Calculated properties

| formula | space group | case | functional | remark | result |
|---|---|---|---|---|---|
| SiOCH, modeled as methylated amorphous SiO2 with 2.8 Si-CH3 and 1.4 OH per nm² | - | methoxo(methyl)bis(methylcyclopentadienyl)hafnium adsorbed, A = 1.45 nm² per cell | r²SCAN+rVV10 | one patch of a glass that a learned potential made; the slab may have a lower form | adsorption-induced change in cell dipole moment, positive with the positive end outward 0.18 e Å; ΔZPE for adsorption 0.07 eV; ΔS_ads (harmonic, 250 °C, 1 bar) -240 J/(mol K) |
| V_O in a-In-Ga-Zn-O (In:Ga:Zn = 3:1:1) | - | 168-atom supercell, sample 4 | DD-PBE0 | a learned potential made the glass; not checked against measurements | +2/0 transition level depth below the conduction band edge, from the global-minimum site of each charge state 0.04 eV |
| bare Cu(111) substrate | - | ordered monolayer of the sulfonic acid C4H10O3S (R-SO3H → RSO3* + ½ H2, R = butyl), packing density 5.21 molecules/nm², 2 per supercell | BEEF-vdW on rev-vdW-DF2 geometries | this kind of calculation missed its lab check; such changes were mostly too negative | work function difference (coated minus uncoated) -0.34 eV |
| corundum-type Ga2O3 | - | N dopant on an O site | DD-RSH-CAM | this method missed its lab check on levels | PL FWHM (300 K, hole capture, initial charge -1) 0.71 eV |
| c-Si | - | interstitial Co atom, charge +1, spin 1, about Td symmetry, nucleus: Si with 4 Si at 2.35 to 2.36 Å, 4.52 Å from the atom with the most spin, mean of 12 alike | PBEsol on HSE06 geometries | - | spin density integrated over the atom's Voronoi cell 0.012 electrons |
| Cu-Al compound CuAl2 | I4/mcm, No. 140 | isolated [100] nanowire with a diameter of 0.6 nm, made, 12 atoms/cell, cell formula Al8Cu4 | r2SCAN meta-GGA | partly reconstructed from the ideal cut | DOS at EF 0.465 states/(eV atom) |
| amorphous In-Zn-O with In:Zn = 1:2 | - | O atom (neighbours Zn at 2.02 Å (which has 4 O), Zn at 2.03 Å (4 O), In at 2.08 Å (4 O), In at 2.29 Å (6 O); 5.34 Å from the defect) at an O vacancy (charge +1; the missing O was bonded to 2 In and 2 Zn; nearest metals Zn at 2.1 Å, Zn at 2.2 Å, In at 2.3 Å, In at 2.6 Å and Zn at 3.3 Å) | HSE06 on r²SCAN geometries | a learned potential made the glass; it may ionize in a larger cell; this form is never the stable one in HSE06 | s-orbital spin population in the atom's PAW sphere 0.005 electrons; p component of the local spin magnetization in the PAW sphere 0.053 electrons |
| gaseous TaCl4(NHtBu)⁺ | - | doublet, cation of: (tert-butylamido)tetrachlorotantalum | ωB97X-D3(BJ) | the ion is at best metastable | largest chlorine–tantalum–nitrogen bond angle 131 deg |
| the gas-phase insertion ZrCl4 + SiCl2 → Zr(SiCl3)Cl3 | - | - | PBE0-D3(BJ)//ωB97X-D3(BJ) | the same calculation in ωB97M-V missed its lab check on transition metals' reaction enthalpies; the bond is only partly broken in the product | molar reaction enthalpy ΔrH at T = 298 K -57.9 kJ/mol |
| W in place of one Ti atom 0.2 Å below the TiN(100) surface | - | - | r²SCAN+rVV10 on rescaled rev-vdW-DF2 geometries | the same calculation in rev-vdW-DF2 missed its lab check on pure metals | energy to replace one titanium atom with tungsten using the elemental solids as reservoirs 3.69 eV; impurity segregation energy, E(this site) − E(same site type 4.2 Å deep) -0.24 eV |
| polar orthorhombic (Pca21) Hf0.5Zr0.5O2 with Al on 6.25% of the cation sites, Gd on 6.25% of the cation sites and compensating vacancies on 3.12% of the O sites | - | stress-free, one quasi-random Hf14Zr14Al2Gd2O62 cell | r²SCAN+rVV10 | not checked against measurements | cell parameter a 5.235 Å; b-axis lattice parameter 5.056 Å; lattice constant c 5.069 Å |
| antipolar orthorhombic (Pbca) ZrO2 doped with 3.12 cat.% Ca, charge-compensated by oxygen vacancies on 1.56% of the O sites | - | in-plane lattice fixed to the polar phase's (111) plane at -3% biaxial strain, most stable orientation of this phase, one Zr31CaO63 special quasirandom structure | r²SCAN+rVV10 | - | CN_eff(Ca) 5.8; average first-shell bond length of Ca 2.276 Å; CN_eff(Zr) 6.7; average first-shell bond length of Zr 2.125 Å; CN_eff(O) 3.4; average first-shell bond length of O 2.126 Å |
| freestanding (001)-oriented HfO2 thin film 4 cation layers thick, cut from the ferroelectric orthorhombic Pca2_1 phase | - | c is the polar axis, no adsorbates, in-plane lattice allowed to relax, areas and surface polarity labels refer to the as-cut slab | HSE06 on r²SCAN+rVV10 geometries | not checked against measurements; the film left that phase as it relaxed, and what it became depends on the search | slab energy in excess of the bulk crystal divided by the total area of both surfaces 1.017 J m-2; energy above the bulk monoclinic (P21/c) polymorph 488.1 meV per cation; E_vac(P+ face) − E_vac(P− face) 0.00 eV |
| dissociative electron attachment to gas-phase InCl3(OH2) producing InCl3⁻ and H2O | - | - | B2GP-PLYP-D3(BJ)//ωB97X-D3(BJ) | not checked against measurements | thermochemical onset at 0 K -1.64 eV |
| dangling bond of Si3≡Si• type near the Si(001)/Al2O3 interface | - | 0.6 Å above the lower Si(001)/Al2O3 interface, in the Si, interface 2 | r2SCAN meta-GGA | one site in one model; shallow levels aren't counted | stable defect charge at EF − EV = 0, with EV that of Si 0.00 e; stable charge state at the Si CBM -1 e |
| hafnon (HfSiO4) | - | P dopant on a Si site, charge 0, spin 1/2, about C2 symmetry, nucleus: Hf with 8 O at 2.11 to 2.28 Å, 3.72 Å from the atom with the most spin, mean of 2 alike | DD-PBE0 on HSE06 geometries | this charge is never the stable one; the isotropic part lacks core polarization | isotropic hyperfine coupling constant of ¹⁷⁷Hf 5.10 MHz; b(¹⁷⁷Hf) in A∥ = a + 2b 0.32 MHz |
| clean GaAs(001)-β2(2×4) | - | reaction SiH4(g) → SiH3* + H* (dissociative adsorption; SiH3 goes to the As atom and H to the Ga atom) at a threefold atom at the trench's edge and the dimer atom that it bears (bare Ga and bare As), 2.55 nm² cell | ωB97M-V//r²SCAN+rVV10 | r2SCAN+rVV10 missed its lab check on barriers | surface reaction barrier from the adsorbed reactant, E_act 1.24 eV; apparent activation energy (TS relative to the separated reactants) 0.85 eV; barrier for the reverse reaction 1.62 eV; energetic span δE, max(Ej − Ei) with state j after state i 1.24 eV |
| CH3CH2CH2C adsorbed on Si-terminated NbSi2(10-12) | - | - | rev-vdW-DF2 | - | net QTAIM charge on the adsorbate -1.63 e; adsorption-induced work function change at a coverage of one adsorbate per 1.53 nm² -0.20 eV; highest harmonic wavenumber of the adsorbate 3012 cm^-1 |
| As vacancy near the Al2O3/cation-terminated In0.5Ga0.5As(001) interface | - | 7.9 Å deep in In0.5Ga0.5As from its bottom cation-terminated (001) interface with Al2O3 (interface 2), site with 2 Ga and 2 In nearest neighbors | HSE06 hybrid DFT | one site in one model; this method missed its lab check | effective U for charge state +2 -0.57 eV; effective U for charge state +1 1.36 eV; effective U for charge state 0 -0.11 eV |
| 2H-WSe2 | P63/mmc | Cl on Se's site next to P on Se's site, 2H polytype, at the measured lattice, charge 0 | r2SCAN meta-GGA | - | W Bader charge averaged over 3 atoms located 1.9 Å from the center of the defect 1.08 e; Se Bader charge averaged over 11 atoms located 3.7 Å from the center of the defect -0.53 e |
| isolated neutral V–Cr diatomic system | - | best candidate found for the electronic ground state | scalar-relativistic r²SCAN | - | HOMO eigenvalue at an interatomic distance of 0.5 Å -3.75 eV; HOMO eigenvalue at an interatomic distance of 0.6 Å -4.12 eV; HOMO eigenvalue at an interatomic distance of 0.7 Å -3.65 eV; HOMO eigenvalue at an interatomic distance of 0.8 Å -3.22 eV; HOMO eigenvalue at an interatomic distance of 0.9 Å -3.12 eV; HOMO eigenvalue at an interatomic distance of 1 Å -3.11 eV |
| bond-breaking step that turns adsorbed N(CH3)2 into adsorbed CH3NCH2 plus hydrogen adatom on Al/Rh-terminated RhAl(110) | - | - | rev-vdW-DF2 | - | transition-state C–H bond length for the bond being broken 1.56 Å; rigid-slab imaginary frequency at the first-order saddle point, given as a positive number 807 cm^-1; net charge on the adsorbate at the saddle point (Bader partitioning) -0.70 e; zero-point energy contribution to the forward activation barrier -0.13 eV |
| MoO2I2 + SiH(CH3)3 → MoH(O)2I + SiI(CH3)3 (gas-phase ligand exchange) | - | - | PW6B95-D3(BJ)//ωB97X-D3(BJ) | not checked against measurements | Δ‡H at 298 K (singlet PES, referenced to separated reactants) 74.9 kJ/mol |
| LiAg2Ge (lithium silver germanide) | Fm-3m, No. 225 | r²SCAN geometry | r²SCAN + spin-orbit coupling + Boltzmann transport with a constant mean free path | the same calculation in r2SCAN missed its lab check | apparent carrier concentration from the magnitude of the mean Hall coefficient at 295 K 2.98 ×10²² cm⁻³; Hall mobility at 295 K divided by the mean free path in nm 1.77 cm²/(V s) |
| host-network oxygen near the interface of a-InGaZn4O7 covered by a-Al2O3 | - | 3.8 Å into the amorphous InGaZn4O7 from interface 2, total charge +1, reaction: among the atoms of O-H, a step that breaks Zn-O, Zn-O and O-H and forms Zn-O and O-H | r2SCAN meta-GGA | one path at one site in one model; a more direct path may be much lower; only H's modes are counted; not checked against measurements | zero-point vibrational energy (ZPVE) correction to the forward barrier height, with H -0.142 eV; zero-point energy contribution to the forward reaction barrier for deuterium -0.100 eV; ΔE_ZPE,rev (H) -0.143 eV; zero-point energy correction to the reverse barrier for deuterium -0.101 eV; ZPE correction to the reaction energy (H) 0.001 eV; ZPE correction to ΔE_rxn with D in place of H 0.001 eV |
| (0001)-oriented β-Si3N4 with surface concentrations of 6.0 × 10¹⁴ NH2/cm² and 6.0 × 10¹⁴ NH/cm² | - | N atom (in C7H13HfN2; bonded to 2 H and Hf; donating an H bond to N) of the adsorbed product of the step N-Hf(C5H5)(NMe2)2* + NH3 → N-Hf(C5H5)(NH2)(NMe2)* + HNMe2 (earlier: HfCp(NMe2)3 binds at N-H and loses NMe2 as HNMe2), surface concentration Γ = 0.67 nm⁻² | PBEsol ΔSCF on r²SCAN+rVV10 geometries | its lab check passed, but had no case like this; the product may have lower forms | N 1s core-electron binding energy (CEBE) from the adsorbate-free substrate's vacuum level on a scale anchored to one measured line 401.44 eV; XPS chemical shift of N 1s from the substrate component 0.89 eV |
| near-interfacial V_O in an amorphous HfO2/InGaZn4O7 bilayer, both layers amorphous | - | 2.7 Å into the amorphous InGaZn4O7 from interface 1, total charge 0, reaction: the O vacancy + H2 → 2 H on its cations | HISS | one path at one site in one model; may include a change elsewhere in the stack; not checked against measurements | reverse energy barrier 1.75 eV |
| reaction Ir(MeCp)(cod)* → Ir(cyclo[CCH2CH2CHCHCH2CH2CH])(MeCp)* + H* on Ir(111) | - | cod: 1,5-cyclooctadiene | RPBE//rev-vdW-DF2 | no saddle was found on the path; the reactant is unbound in this method, so this means little | energy barrier of the proposed pathway from the adsorbed reactant 1.57 eV |
| MoF(NH2) → MoF + NH2 (gas phase) | - | - | B2GP-PLYP-D3(BJ)//ωB97X-D3(BJ) | not checked against measurements | ΔE_diss(0 K) 3.55 eV |
| Pca2₁ Hf0.5Zr0.5O2 with Y on 3.12% and Ta on 3.12% of the cation sites | - | zero external stress, single Hf15Zr15YTaO64 SQS cell, concerted ferroelectric switching by O migration across the cation layers via Pbcm | r²SCAN+rVV10 | - | transition-state cell volume normalised by the number of cation sites 32.76 Å³; computed VBM–CBM gap (at the transition state) 4.27 eV |
| amorphous In-Zn-O with In:Zn = 5:1 | - | O atom (bonded to 4 In; 2.73 Å from the defect) at interstitial H (charge -1; as a hydroxyl; nearest metals In at 2.4 Å, In at 2.6 Å, In at 2.6 Å, In at 2.9 Å and In at 3.0 Å) | r2SCAN meta-GGA | such values missed their lab check; a learned potential made the glass; it may ionize in a larger cell; metals trap two of the electrons, and in HSE06 such forms are almost never as stable as charge +1; includes a lasting rearrangement of the glass | ¹⁷O quadrupolar coupling constant C_Q -2.15 MHz; quadrupolar asymmetry parameter ηQ 0.36 |
| gaseous AlMe(OH)2 | - | name: dihydroxo(methyl)aluminium | ωB97M-V without VV10//ωB97X-D3(BJ) | not checked against measurements | mean static electronic polarizability ⟨α⟩ 6.76 Å³ |